{"compound": "amorphous InGaZnO4 quenched at 270 K/ps", "system": "In atom (bonded to 6 O at 2.09 to 2.45 Å), quenched, defect-free, sample ID 1", "method": "DFT (r2SCAN)", "remark": "such values missed their lab check, which had only other elements; a learned potential made the glass", "quadrupole coupling C_Q of ¹¹⁵In [MHz]": 187, "field-gradient asymmetry η": 0.68}